Simulation summary

compound  symmetry  functional  density of states within about 0.4 eV of the Fermi energy [states/eV per atom]  largest atomic spin magnetic moment [μB]  lab value
FeSn2 (iron distannide)  Fmmm, no. 69  DFT-PBE  0.512  1.691  FeSn2 (C16 (CuAl2 type), I4/mcm): ordered moment 1.64 μB (for Fe, 5 K)